First-principles data

| Crystal | Theory | Remark | Result |
|---|---|---|---|
| CdSe0.5625S0.4375–cadmium sulfide heterointerface, (001) orientation, at the in-plane lattice constant of InP | HSE06 + spin-orbit coupling | - | electron barrier from the first layer into the second 0.086 eV; hole barrier from the first layer into the second 0.405 eV; calculated first layer's gap 1.601 eV; calculated second layer's gap 2.092 eV |
| lanthanum scandate–lead zirconate heterointerface, (001) orientation, at the in-plane lattice constant of PbSnO3 | a dielectric-dependent hybrid + spin-orbit coupling | this method failed a lab check: barrier for electrons | electron barrier from the first layer into the second -1.824 eV |
| magnesium telluride–Mg0.6875Cd0.3125Te heterointerface, (001) orientation, at the in-plane lattice constant of CdTe | HSE06 + spin-orbit coupling | - | electron barrier from the first layer into the second -0.389 eV; hole barrier from the first layer into the second -0.232 eV; calculated first layer's gap 2.935 eV; calculated second layer's gap 2.313 eV |
| InP0.25As0.75–indium arsenide heterointerface, (001) orientation, at the in-plane lattice constant of GaSb | HSE06 + spin-orbit coupling | - | electron barrier from the first layer into the second -0.120 eV; hole barrier from the first layer into the second -0.052 eV; calculated first layer's gap 0.435 eV; calculated second layer's gap 0.263 eV |